First-principles data

crystal	symmetry	theory	result
La4Co2ZnCd2	No. 6	r2SCAN meta-GGA	density 7.154 g/cm³; mean distance to the nearest neighbour 2.774 Å; lattice constant a 7.548 Å; lattice constant b 3.856 Å; lattice constant c 8.142 Å; β of the conventional cell 109.3 °
Hf4Ir4Co2Ni2AlGa3	No. 42	GGA-PBEsol	density 13.92 g/cm³; mean distance to the nearest neighbour 2.649 Å; lattice constant a 8.706 Å; lattice constant b 8.707 Å; lattice constant c 12.30 Å; mean distance from Al to its 8 nearest neighbours 2.639 Å
LiAgHgSiSe4	No. 7	GGA-PBEsol	density 5.609 g/cm³; mean distance to the nearest neighbour 2.394 Å; lattice constant a 6.786 Å; lattice constant b 7.163 Å; lattice constant c 10.51 Å; β of the conventional cell 130.1 °
SrCaPb4Sn2Te8	No. 139	HSE06 hybrid DFT	density 6.720 g/cm³; mean distance to the nearest neighbour 3.210 Å; lattice constant a 6.487 Å; lattice constant c 26.01 Å; mean distance from Sr to its 6 nearest neighbours 3.284 Å; mean distance from Ca to its 6 nearest neighbours 3.241 Å
Sc8Te3S	No. 107	GGA-PBEsol	density 4.539 g/cm³; mean distance to the nearest neighbour 2.817 Å; lattice constant a 5.424 Å; lattice constant c 19.26 Å; mean distance from S to its 6 nearest neighbours 2.870 Å; mean distance from Te to its 6 nearest neighbours 2.952 Å
Pt3Au2Cu2	No. 2	r2SCAN meta-GGA	density 17.59 g/cm³; mean distance to the nearest neighbour 2.659 Å; mean distance from Au to its 12 nearest neighbours 2.795 Å
Pd4InGa5	No. 8	r2SCAN meta-GGA	density 8.766 g/cm³; mean distance to the nearest neighbour 2.572 Å; lattice constant a 12.90 Å; lattice constant b 4.281 Å; lattice constant c 7.435 Å; β of the conventional cell 124.9 °
NaLi2Au3C6	No. 155	GGA-PBEsol	density 5.616 g/cm³; mean distance to the nearest neighbour 1.709 Å; lattice constant a 6.812 Å; mean distance from Li to its 6 nearest neighbours 2.266 Å; mean distance from Na to its 6 nearest neighbours 2.599 Å
W2Mo4NbCrC8	No. 8	r2SCAN meta-GGA	density 9.991 g/cm³; mean distance to the nearest neighbour 2.168 Å; lattice constant a 11.64 Å; lattice constant b 5.623 Å; lattice constant c 5.817 Å; β of the conventional cell 120.0 °
CuAu3Ag2Zn8	No. 6	r2SCAN meta-GGA	density 10.26 g/cm³; mean distance to the nearest neighbour 2.552 Å; lattice constant a 7.361 Å; lattice constant b 4.335 Å; lattice constant c 7.506 Å; β of the conventional cell 109.7 °
InGa3Al2N4P2	No. 5	r2SCAN meta-GGA	density 4.723 g/cm³; mean distance to the nearest neighbour 2.045 Å; lattice constant a 4.908 Å; lattice constant b 14.48 Å; lattice constant c 4.908 Å; β of the conventional cell 90.42 °
BaSr3Cd4Sb4Br4	No. 6	GGA-PBEsol	density 5.392 g/cm³; mean distance to the nearest neighbour 2.962 Å; lattice constant a 8.215 Å; lattice constant b 4.746 Å; lattice constant c 13.36 Å; β of the conventional cell 101.6 °
Ti4CdCu	No. 59	r2SCAN meta-GGA	density 6.097 g/cm³; mean distance to the nearest neighbour 2.760 Å; lattice constant a 3.009 Å; lattice constant b 10.68 Å; lattice constant c 6.229 Å; mean distance from Cu to its 12 nearest neighbours 2.848 Å
NbTi2Te2Se4	No. 12	r2SCAN+rVV10	density 5.719 g/cm³; mean distance to the nearest neighbour 2.599 Å; lattice constant a 16.80 Å; lattice constant b 3.577 Å; lattice constant c 7.783 Å; β of the conventional cell 109.4 °
Cs2K3CuBi2	No. 160	HSE06 hybrid DFT	density 4.327 g/cm³; mean distance to the nearest neighbour 3.311 Å; lattice constant a 6.243 Å; lattice constant c 29.50 Å; mean distance from Cs to its 8 nearest neighbours 3.921 Å; mean distance from K to its 8 nearest neighbours 3.868 Å
K4AgAu3Zr2S8	No. 5	GGA-PBEsol	density 4.779 g/cm³; mean distance to the nearest neighbour 2.657 Å; lattice constant a 11.77 Å; lattice constant b 11.85 Å; lattice constant c 7.089 Å; β of the conventional cell 114.5 °
Co2PdPt	P-1	GGA-PBEsol	density 13.59 g/cm³; mean distance to the nearest neighbour 2.460 Å; lattice constant a 4.798 Å; lattice constant b 4.798 Å; lattice constant c 5.018 Å; mean distance from Pt to its 13 nearest neighbours 2.689 Å
La2Ni3PtSi2Ge2	I212121	r2SCAN meta-GGA	density 8.277 g/cm³; mean distance to the nearest neighbour 2.555 Å; lattice constant a 5.869 Å; lattice constant b 5.889 Å; lattice constant c 19.75 Å; mean distance from Ge to its 4 nearest neighbours 2.443 Å
Y2MnSeS3	No. 166	GGA-PBEsol	density 4.025 g/cm³; mean distance to the nearest neighbour 2.509 Å; lattice constant a 7.788 Å; lattice constant c 19.23 Å; mean distance from S to its 4 nearest neighbours 2.638 Å; mean distance from Se to its 4 nearest neighbours 2.738 Å
Ir2Cu2SO5	No. 8	r2SCAN meta-GGA	density 8.265 g/cm³; mean distance to the nearest neighbour 1.972 Å; lattice constant a 5.414 Å; lattice constant b 8.577 Å; lattice constant c 5.919 Å; β of the conventional cell 114.3 °
LuScGe2	No. 6	r2SCAN meta-GGA	density 7.566 g/cm³; mean distance to the nearest neighbour 2.727 Å; mean distance from Sc to its 7 nearest neighbours 2.908 Å; mean distance from Lu to its 7 nearest neighbours 2.910 Å
Ag3Pd3InSb	No. 44	r2SCAN meta-GGA	density 10.40 g/cm³; mean distance to the nearest neighbour 2.775 Å; lattice constant a 4.787 Å; lattice constant b 4.793 Å; lattice constant c 12.23 Å; mean distance from Ag to its 10 nearest neighbours 2.895 Å
Sn4Se5	No. 87	r2SCAN meta-GGA	density 5.823 g/cm³; mean distance to the nearest neighbour 2.807 Å; lattice constant a 9.206 Å; lattice constant c 5.853 Å; mean distance from Se to its 4 nearest neighbours 2.891 Å
Hg4TeSO8	P2	r2SCAN+D3(BJ)	density 7.247 g/cm³; mean distance to the nearest neighbour 1.817 Å; lattice constant a 6.421 Å; lattice constant b 4.566 Å; lattice constant c 8.523 Å; β of the conventional cell 91.65 °